DFT results

## wurtzite indium arsenide, -2% biaxial strain in the (0001) plane
PET-OMat-S+D3(BJ) (machine-learned potential) results
min. optical phonon freq. at Γ (imag. as negative): 34.81 cm⁻¹

## tungsten diselenide, nanosheet
PBEsol results
mean nearest-neighbour distance: 2.524 Å
thickness between the outermost atoms: 3.349 Å
cell length a: 3.270 Å
average distance from the Se site to its 3 nearest neighbors: 2.524 Å

## Sc4GeTe7 (P-3m1)
vdW-DF-cx results
computed VBM–CBM gap: 0.47 eV

## Cl₄CuY (P2/m)
PBE+D3(BJ) results
V/N: 24.0 Å³/atom